DFT results

* Al2Mn5Si3 (space group P4/nmm): r2SCAN crystallographic density D_x 5.10 g/cm^3, decomposition energy ΔE_d (compound minus competing phases) 71 meV per atom, cohesive energy of the solid 4.01 eV/atom, DOS at the Fermi level 0.38 per eV per atom
* Be2ZnSe3 (space group P42/mmc): r2SCAN+rVV10 crystallographic density D_x 4.69 g/cm^3, decomposition energy ΔE_d (compound minus competing phases) 194 meV per atom, cohesive energy of the solid 3.64 eV/atom
* InNb3O6 (space group P1): r2SCAN crystallographic density D_x 5.89 g/cm^3, decomposition energy ΔE_d (compound minus competing phases) 121 meV per atom, cohesive energy of the solid 6.27 eV/atom
* InCuXeBr4 (space group R3c): r2SCAN+rVV10 crystallographic density D_x 4.27 g/cm^3, decomposition energy ΔE_d (compound minus competing phases) 54 meV per atom, cohesive energy of the solid 2.46 eV/atom
* Ga6HgSiAs8 (space group F-43m): r2SCAN+rVV10 crystallographic density D_x 5.60 g/cm^3, decomposition energy ΔE_d (compound minus competing phases) 71 meV per atom, cohesive energy of the solid 3.29 eV/atom, DOS at the Fermi level 0.02 per eV per atom
* ScZnLiN2 (space group P3m1): r2SCAN crystallographic density D_x 4.73 g/cm^3, decomposition energy ΔE_d (compound minus competing phases) 54 meV per atom, cohesive energy of the solid 4.38 eV/atom
* Mn3Pd (space group R-3m): r2SCAN crystallographic density D_x 7.68 g/cm^3, decomposition energy ΔE_d (compound minus competing phases) 18 meV per atom, cohesive energy of the solid 3.70 eV/atom, DOS at the Fermi level 0.49 per eV per atom
* Cu2O (space group Fd-3m): r2SCAN+rVV10 crystallographic density D_x 3.27 g/cm^3, cohesive energy of the solid 3.91 eV/atom; vs experiment: Cu2O (Pn-3m): cohesive energy = 3.7721 eV per atom (0 K); Cu2O (cuprite, Pn-3m): density = 6.1047 g/cm³ (299 K, X-ray density)
* L21 VFe2Si: r2SCAN crystallographic density D_x 7.10 g/cm^3, decomposition energy ΔE_d (compound minus competing phases) -20 meV per atom, cohesive energy of the solid 5.03 eV/atom, DOS at the Fermi level 0.36 per eV per atom
* TaNiGa (space group Cmcm), no spin: r2SCAN crystallographic density D_x 12.46 g/cm^3, cohesive energy of the solid 5.53 eV/atom, DOS at the Fermi level 0.754 per eV per atom
* GaO (space group Pbca), without spin polarization: r2SCAN crystallographic density D_x 4.97 g/cm^3, cohesive energy of the solid 4.61 eV/atom
* InCu3O3 (space group P-1): r2SCAN+rVV10 crystallographic density D_x 6.88 g/cm^3, decomposition energy ΔE_d (compound minus competing phases) 99 meV per atom, cohesive energy of the solid 4.30 eV/atom
* Y2SnBi (space group Cmcm): r2SCAN crystallographic density D_x 7.08 g/cm^3, decomposition energy ΔE_d (compound minus competing phases) 14 meV per atom, DOS at the Fermi level 0.34 per eV per atom
* In2WN4 (space group P4122), no spin: r2SCAN crystallographic density D_x 8.51 g/cm^3, cohesive energy of the solid 4.65 eV/atom
* InGaSe (space group P-3m1): r2SCAN+rVV10 crystallographic density D_x 5.64 g/cm^3, decomposition energy ΔE_d (compound minus competing phases) 60 meV per atom, cohesive energy of the solid 3.18 eV/atom, DOS at the Fermi level 0.09 per eV per atom
* MnFe4N5 (space group I-4): PBEsol crystallographic density D_x 6.34 g/cm^3, decomposition energy ΔE_d (compound minus competing phases) 2 meV per atom, DOS at the Fermi level 0.79 per eV per atom
* GaCu3O3 (space group Amm2), without spin polarization: r2SCAN+U crystallographic density D_x 6.95 g/cm^3, DOS at the Fermi level 0.055 per eV per atom
* Mn3NiSi4 (space group P21): r2SCAN crystallographic density D_x 6.05 g/cm^3, cohesive energy of the solid 4.47 eV/atom, DOS at the Fermi level 0.41 per eV per atom
* NbGaO2 (space group P21/m): r2SCAN crystallographic density D_x 5.99 g/cm^3, decomposition energy ΔE_d (compound minus competing phases) 211 meV per atom, cohesive energy of the solid 5.63 eV/atom, DOS at the Fermi level 0.26 per eV per atom
* VBS3 (space group R-3): r2SCAN+rVV10 crystallographic density D_x 3.05 g/cm^3, cohesive energy of the solid 4.91 eV/atom
* FeAsTe (space group P21212): r2SCAN crystallographic density D_x 7.98 g/cm^3, decomposition energy ΔE_d (compound minus competing phases) 45 meV per atom, cohesive energy of the solid 3.34 eV/atom; vs experiment: FeAsTe (arsenopyrite type, P21/c): density = 7.98 g/cm³ (298 K, X-ray density)
* VAs (space group P63/mmc): r2SCAN+rVV10 crystallographic density D_x 6.47 g/cm^3, cohesive energy of the solid 4.67 eV/atom, DOS at the Fermi level 0.304 per eV per atom; vs experiment: VAs (Pnma): density = 6.28 g/cm³
* CaVC (space group P4/nmm): r2SCAN crystallographic density D_x 2.76 g/cm^3, decomposition energy ΔE_d (compound minus competing phases) 89 meV per atom, cohesive energy of the solid 5.13 eV/atom, DOS at the Fermi level 0.75 per eV per atom
* CoLa2SrO6 (space group P2/m): r2SCAN+U crystallographic density D_x 5.73 g/cm^3, decomposition energy ΔE_d (compound minus competing phases) 78 meV per atom
* Mg3IrO5 (space group C2/m): r2SCAN crystallographic density D_x 6.16 g/cm^3, decomposition energy ΔE_d (compound minus competing phases) 131 meV per atom, cohesive energy of the solid 5.11 eV/atom
* Co4FeGe (space group C2/m): r2SCAN crystallographic density D_x 8.78 g/cm^3, decomposition energy ΔE_d (compound minus competing phases) 89 meV per atom, cohesive energy of the solid 4.62 eV/atom, DOS at the Fermi level 0.72 per eV per atom
* Sn3AlAg2Ge3 (space group Pmma): r2SCAN crystallographic density D_x 6.08 g/cm^3, decomposition energy ΔE_d (compound minus competing phases) 56 meV per atom, cohesive energy of the solid 3.38 eV/atom, DOS at the Fermi level 0.10 per eV per atom
* Ru2MgSe5 (space group Pmn21): r2SCAN+rVV10 crystallographic density D_x 6.91 g/cm^3, decomposition energy ΔE_d (compound minus competing phases) 59 meV per atom, cohesive energy of the solid 4.31 eV/atom
* D019 TiCo3 (space group P63/mmc): r2SCAN crystallographic density D_x 8.01 g/cm^3, decomposition energy ΔE_d (compound minus competing phases) 97 meV per atom, cohesive energy of the solid 4.82 eV/atom, DOS at the Fermi level 1.06 per eV per atom
* Al6Cr8Th3YC6 (space group Cm): PBEsol crystallographic density D_x 7.10 g/cm^3, decomposition energy ΔE_d (compound minus competing phases) 17 meV per atom, DOS at the Fermi level 0.69 per eV per atom
* Co2Sr3O6 (space group C2/m): r2SCAN+U crystallographic density D_x 5.29 g/cm^3, decomposition energy ΔE_d (compound minus competing phases) 26 meV per atom
* Ti6NH (space group P-31c): r2SCAN crystallographic density D_x 4.64 g/cm^3, decomposition energy ΔE_d (compound minus competing phases) 39 meV per atom, cohesive energy of the solid 5.02 eV/atom, DOS at the Fermi level 0.73 per eV per atom